Computed values

## trigonal AlBN2 in No. 156, (0001) biaxial strain, ε = +2%
PBEsol results
lattice constant a: 2.908 angstrom
c-axis lattice parameter: 4.631 angstrom
density: 3.222 g cm⁻³
mean nearest-neighbour (NN) spacing: 1.652 angstrom
min. Al–1NN distance: 1.818 angstrom
longest Al bond length in the first coordination shell: 1.892 angstrom